Simulation summary

adsorbate-free Ru (0001) facet, surface Ru atom (bonded to H and 9 Ru; level with the adsorbate-free surface's top heavy atom; one of 2 alike) beside reacted SiH2(NEt2)2 (split into C8H20N2Si (on Ru) and 2 × H (on Ru)), surface coverage 0.63 nm⁻²
functional: r²SCAN on r²SCAN+rVV10 geometries
remark: other products may be lower
ground-state partial charge on Ru from Bader analysis: 0.02 e
QTAIM charge of Ru in the presence of the core hole, including the hole's charge: -0.26 e